DFT results

Crystal, Space group, Theory, Calculated lowest direct band-to-band transition energy minus band gap in DD-RSH-CAM [eV]
ordered Cd0.5Zn0.5Te, I-42d, DD-RSH-CAM with spin-orbit coupling, 0.00
β-AlF3, -, DD-RSH-CAM, 0.00
alpha-CaAlF5, -, DD-RSH-CAM, 0.00
La4Ti3O12, R-3, DD-RSH-CAM with spin-orbit coupling, 0.00